Sc8Te7Se5 (space group Pm) was studied in DFT-r2SCAN (remark: doubtful: the gap is so narrow that the bands may be inverted), where its mh* (harmonic average over directions) equals 0.409 m_e.
Cs2MgZnTl2F8 (space group Amm2) was studied in DFT (LDA), where its mh* (harmonic average over directions) equals 1.224 m_e and its alloy formation enthalpy from the I4mm parent compounds CsMgTlF4 and CsZnTlF4 equals 0.384 meV/atom.
Within SCAN, a free-standing 2D crystal of Tl2ReBr6 (space group C2/m) (1 layer thick) (remark: not the ground state) is found to have a mh* (harmonic average over directions) of 1.630 m_e and a highest spin moment of any atom of 2.401 μB.
Within DFT-PBEsol, Rb2SnZn2Te4 (space group C2/m) is found to have a mh* (harmonic average over directions) of 0.553 m_e, a shear modulus (VRH average) of 13.32 GPa, a VRH Young's modulus of 33.53 GPa, a ν_VRH of 0.259 and a polycrystalline longitudinal sound velocity of 2.806 km s⁻¹.
A free-standing 2D crystal of SnGeS3 (space group P21/c) (2L) was studied in DFT-r2SCAN, where its mh* (harmonic average over directions) equals 0.678 m_e.
Within mBJ, CsMgZn3As3 (space group Pmm2) is found to have a mh* (harmonic average over directions) of 0.393 m_e.
Within SG4, a sheet of SnTeS4 (space group C2/m) (3 layers) is found to have a mh* (harmonic average over directions) of 0.493 m_e.
Sr6AsPSb2 (space group Pmm2) was studied in HLE17, where its mh* (harmonic average over directions) equals 0.970 m_e.
Within DFT-r2SCAN, BaSr5Sn2Te8 (space group Amm2) is found to have a mh* (harmonic average over directions) of 0.559 m_e and an alloy formation enthalpy from the Pmm2 parent compounds Ba3SnTe4 and Sr3SnTe4 of 7.184 meV/atom.
Within DFT-r2SCAN, CdZnHg2STe3 (space group Amm2) (remark: doubtful: the gap is so narrow that the bands may be inverted) is found to have a mh* (harmonic average over directions) of 0.074 m_e.
Al5AsSb4 (space group Imm2) was studied in r2SCAN+rVV10, where its mh* (harmonic average over directions) equals 0.310 m_e.
Within AM05, Na2CdSiSe2S2 (space group C2) is found to have a mh* (harmonic average over directions) of 0.836 m_e and an alloy formation enthalpy from the I-42m parent compounds Na2CdSiSe4 and Na2CdSiS4 of 3.130 meV/atom.